{"compound": "TiAlN2", "space_group": "I41/amd", "system": "Si migration by the vacancy mechanism, an ordered alloy, on N's site, paired with a vacancy of N", "method": "RPBE on r2SCAN geometries", "remark": "not checked against measurements; activation energies built on it missed their lab check", "migration barrier (in all three dimensions) [eV]": 3.09, "top of the highest hop in which the guest moves (above the lowest guest-vacancy pair) [eV]": 1.15}
{"compound": "diffusion of the interstitial C along the Σ5 (310)[001] symmetric tilt grain boundary in CsCl-type NiAl", "method": "r2SCAN meta-GGA", "remark": "not checked against measurements", "migration barrier (along [001]) [eV]": 0.54, "migration barrier (along [1-30]) [eV]": 1.89, "migration barrier in the easiest direction minus the bulk's [eV]": 0.11, "migration barrier in the easiest direction minus the bulk's, plus the segregation energy [eV]": -1.89}
{"compound": "wurtzite GaN", "system": "In–vacancy pair moving on the Ga sublattice, path: the lowest for long-range travel within one plane, charge -3", "method": "r2SCAN meta-GGA", "remark": "not checked against measurements", "migration barrier [eV]": 2.10}
{"compound": "MoSi₂", "space_group": "I4/mmm", "system": "Sn hopping between interstitial positions", "method": "r2SCAN meta-GGA", "remark": "not checked against measurements; a lower, disordered structure isn't counted", "migration barrier (within the (001) plane) [eV]": 2.43, "upper bound on the migration barrier (in all three dimensions) [eV]": 3.68}
{"compound": "isolated surface vacancy on fcc-Rh(331)", "system": "larger simulation cell, 180 sites, ideal bulk termination", "method": "RPBE", "remark": "the same calculation in r2SCAN missed its lab check on pure metals' adatoms", "migration barrier (along [-110]) [eV]": 1.01, "migration barrier (across [-110]) [eV]": 1.81}
{"compound": "HfN", "space_group": "Fm3̄m", "system": "Pt hopping between interstitial positions", "method": "r2SCAN meta-GGA", "remark": "not checked against measurements", "migration barrier (in all three dimensions) [eV]": 2.42, "solution energy at the highest saddle (against bulk Pt) [eV]": 11.01, "energy of the true interstitial above the lowest form, where it takes a host atom's site [eV]": 1.88, "migration barrier as a true interstitial, never resting on a host atom's site [eV]": 0.54}
{"compound": "Si adatom on L12 Ni₃Si(100) (Ni/Si-terminated)", "system": "surface atoms displaced to the lowest-energy structure found in the as-cut cell", "method": "GGA-PBEsol", "remark": "the same calculation in r2SCAN missed its lab check on pure metals' adatoms; may include the magnetism of the slab's underside; uses lower magnetic states in which it wasn't relaxed", "migration barrier [eV]": 0.59, "activation energy of diffusion, formation plus migration (stoichiometric crystal at 300 °C) [eV]": 2.12}
{"compound": "AlOs", "space_group": "Pm3̄m", "system": "point defect V_{Al}", "method": "GGA-PBEsol", "remark": "the same calculation in r2SCAN missed its lab check on diffusion in compounds; its lowest form is Os vacancy plus Os on Al's site", "migration barrier [eV]": 3.12, "activation energy of diffusion, formation plus migration (stoichiometric crystal at 300 °C) [eV]": 5.28, "saddle-point energy relative to the unreconstructed defect [eV]": 1.82}
{"compound": "diffusion of the Co vacancy in bulk CoSi2", "method": "RPBE", "remark": "the same calculation in r2SCAN missed its lab check", "migration barrier [eV]": 2.32}
{"compound": "wurtzite ZnO", "space_group": "P63mc", "system": "Li migration by the interstitial mechanism, path: the lowest for long-range travel along one line, charge +1", "method": "GGA-PBEsol", "remark": "not checked against measurements", "migration barrier [eV]": 0.60}
{"compound": "diffusion of the Al vacancy along the Σ5 (310)[001] symmetric tilt grain boundary in CsCl-type IrAl", "method": "RPBE", "remark": "not checked against measurements", "migration barrier (along [001]) [eV]": 0.91, "migration barrier (along [1-30]) [eV]": 3.08, "migration barrier in the easiest direction minus the bulk's [eV]": -1.30, "migration barrier in the easiest direction minus the bulk's, plus the segregation energy [eV]": -0.94}
{"compound": "Al SIA migration along the Σ5(310)[001] STGB in RhAl (CsCl prototype)", "method": "GGA-PBEsol", "remark": "not checked against measurements; may depend on the cell's width", "migration barrier (along [1-30]) [eV]": 3.26, "migration barrier in the easiest direction minus the bulk's [eV]": 1.09, "migration barrier in the easiest direction minus the bulk's, plus the segregation energy [eV]": -6.27}
{"compound": "4H-CSi", "system": "As–vacancy pair moving on the Si sublattice, path: the lowest for long-range travel, charge +1", "method": "HSE06 hybrid DFT", "remark": "a change of spin could lower the barrier; not checked against measurements", "migration barrier [eV]": 6.33}
{"compound": "WC-type NTa", "system": "Ga–vacancy pair moving on the Ta sublattice, path: the lowest for long-range travel within one plane", "method": "RPBE", "remark": "not checked against measurements", "migration barrier [eV]": 2.89}
{"compound": "Al₃Ta", "space_group": "I4/mmm", "system": "Al_Ta-V_Ta pair, tetragonal D0_22-ordered, space group I4/mmm (No. 139)", "method": "RPBE", "remark": "the same calculation in r2SCAN missed its lab check on diffusion in compounds", "migration barrier (in the basal plane) [eV]": 4.27, "activation energy of diffusion, formation plus migration (in the basal plane, stoichiometric crystal at 300 °C) [eV]": 7.46, "migration barrier counted from the lowest metastable state on its path (in the basal plane) [eV]": 4.11, "migration barrier (along c) [eV]": 5.07, "activation energy of diffusion, formation plus migration (along c, stoichiometric crystal at 300 °C) [eV]": 8.26, "migration barrier counted from the lowest metastable state on its path (along c) [eV]": 4.74}
{"compound": "Al₃Ru₂", "space_group": "I4/mmm", "system": "paired Ru and Al vacancies", "method": "GGA-PBEsol", "remark": "the same calculation in r2SCAN missed its lab check on diffusion in compounds; a lower path may exist; uses lower magnetic states in which it wasn't relaxed", "migration barrier (along c) [eV]": 2.35, "activation energy of diffusion, formation plus migration (along c, stoichiometric crystal at 300 °C) [eV]": 5.93}
{"compound": "N₂TaTi", "space_group": "I4₁/amd", "system": "vacancy-mediated migration of Al, ordered compound, not a random alloy, X_N–V_N pair (X = migrating atom)", "method": "optB86b-vdW on r2SCAN geometries", "remark": "not checked against measurements; activation energies built on it missed their lab check", "migration barrier (along [010]) [eV]": 1.84, "upper bound on the migration barrier (in all three dimensions) [eV]": 1.84, "top of the highest hop in which the guest moves (above the lowest guest-vacancy pair) [eV]": 1.02}
{"compound": "LuSi", "space_group": "Cmcm", "system": "paired Lu and Si vacancies", "method": "GGA-PBEsol", "remark": "the same calculation in r2SCAN missed its lab check on diffusion in compounds; a lower path may exist", "migration barrier (along a) [eV]": 1.74, "activation energy of diffusion, formation plus migration (along a, stoichiometric crystal at 300 °C) [eV]": 5.50, "migration barrier (along b) [eV]": 2.01, "activation energy of diffusion, formation plus migration (along b, stoichiometric crystal at 300 °C) [eV]": 5.78}
{"compound": "CTa₂", "space_group": "P3̄m1", "system": "vacancy-mediated migration of Mo, occupying the Ta lattice site, associated with a missing Ta atom", "method": "PBEsol on r2SCAN geometries", "remark": "not checked against measurements; activation energies built on it missed their lab check", "migration barrier (within the (001) plane) [eV]": 3.35, "upper bound on the migration barrier (in all three dimensions) [eV]": 5.82, "top of the highest hop in which the guest moves (above the lowest guest-vacancy pair) [eV]": 3.35}
{"compound": "Zr", "space_group": "P63/mmc", "system": "Ru migration by the interstitial mechanism", "method": "optB86b-vdW on r2SCAN geometries", "remark": "not checked against measurements; activation energies built on it missed their lab check", "migration barrier (in all three dimensions) [eV]": 0.28}
{"compound": "monoclinic HfO₂", "space_group": "P2₁/c", "system": "Zr hopping between interstitial positions, path: the lowest for long-range travel along one line, charge +4", "method": "r2SCAN meta-GGA", "remark": "not checked against measurements", "migration barrier [eV]": 2.33}
{"compound": "AlLi", "space_group": "Fd3̄m", "system": "point defect V_{Li}", "method": "r2SCAN meta-GGA", "remark": "this method missed its lab check on diffusion in compounds", "migration barrier [eV]": 0.12}
{"compound": "Si₂Ti", "space_group": "Fddd", "system": "vacancy-mediated migration of Pd, substituting for Si, as a complex with a vacant Si site, axes ordered a < b < c", "method": "r2SCAN meta-GGA", "remark": "not checked against measurements; an upper bound; activation energies built on it missed their lab check", "migration barrier (within the (001) plane) [eV]": 1.14, "upper bound on the migration barrier (in all three dimensions) [eV]": 1.17, "top of the highest hop in which the guest moves (above the lowest guest-vacancy pair) [eV]": 0.98}
{"compound": "fcc Cu", "system": "Ti–vacancy pair moving on the Cu sublattice, path: the lowest for long-range travel", "method": "RPBE", "migration barrier [eV]": 0.59}
{"compound": "diffusion of the Al interstitial or interstitialcy along the Σ7 (321)[-111] symmetric tilt grain boundary in diamond-cubic Si", "system": "charge state +1", "method": "DD-PBE0", "remark": "not checked against measurements; no finite-size charge correction", "migration barrier (along [-111]) [eV]": 0.72, "migration barrier (along [1-45]) [eV]": 0.72}
{"compound": "α-Al₂O₃", "system": "Hf–vacancy pair moving on the Al sublattice, path: the lowest for long-range travel within one plane, charge -2", "method": "HSE06 hybrid DFT", "remark": "not checked against measurements", "migration barrier [eV]": 2.55, "migration volume (positive if pressure raises the barrier) [Å³]": 4.5, "slope of the migration barrier with tensile biaxial strain in the (001) plane [meV/%]": -227, "slope of the migration barrier with tensile strain under uniaxial stress along [100] (minimum over orientations) [meV/%]": -170, "slope of the migration barrier with tensile strain under uniaxial stress along [100] (maximum over orientations) [meV/%]": 8}
{"compound": "Al vacancy on Al-terminated D023 Al3Zr(103)", "system": "ideal bulk truncation, energetically most favorable termination", "method": "GGA-PBEsol", "remark": "the same calculation in r2SCAN missed its lab check on pure metals' adatoms; this ideal face wouldn't be stable in equilibrium", "migration barrier (along [010]) [eV]": 0.69, "migration barrier (across [010]) [eV]": 1.34}
{"compound": "cubic AsGa", "system": "P hopping between interstitial positions, path: the lowest for long-range travel, charge +1", "method": "r2SCAN meta-GGA", "migration barrier [eV]": 0.66}
{"compound": "NiSi", "space_group": "Pnma", "system": "Pd migration by the vacancy mechanism, on Si's site, paired with a vacancy of Si, axes b < a < c", "method": "r2SCAN meta-GGA", "remark": "not checked against measurements; an upper bound; activation energies built on it missed their lab check", "migration barrier (along [010]) [eV]": 1.25, "upper bound on the migration barrier (in all three dimensions) [eV]": 1.41, "top of the highest hop in which the guest moves (above the lowest guest-vacancy pair) [eV]": 0.45}
{"compound": "RhSi", "space_group": "P2₁3", "system": "Rh_Si-V_Si pair", "method": "GGA-PBEsol", "remark": "the same calculation in r2SCAN missed its lab check on diffusion in compounds", "migration barrier [eV]": 1.02, "activation energy of diffusion, formation plus migration (stoichiometric crystal at 300 °C) [eV]": 4.10}
{"compound": "diffusion of the W self-interstitial in bulk C11b WSi2", "method": "r2SCAN meta-GGA", "remark": "not checked against measurements; a path might leave an antisite behind", "migration barrier [eV]": 1.65}
{"compound": "diffusion of the pair of substitutional S and a vacancy on Al sites in bulk L12 Al3Sc", "method": "RPBE", "remark": "not checked against measurements", "migration barrier [eV]": 1.23}